Computed values

We ran PBEsol on r²SCAN geometries on Ni impurity in cubic TaC in Fm-3m, cubic (chemical potentials bounded by the elemental phases or spontaneous vacancy formation, competing compounds not considered) (remark: the same calculation in r2SCAN missed its lab check) and found that its equilibrium activation energy for diffusion by the C vacancy mechanism, relative to its most stable site (Ta-rich limit) is 2.70 eV and its Q (V_C mechanism, equilibrium, C-rich, from the most stable site) is 3.13 eV.